Calculations on a (010)-oriented Ni4GeB surface (space group No. 15) with the study of adsorption in HSE06 (starting from r2SCAN's structures) yield an E_ads(Cl) from HSE06 of -1.026 eV.
With r2SCAN+rVV10, we obtain for Ti4CuN2 (space group Cmcm) a magnetic moment per atom of 0.00 μB per atom.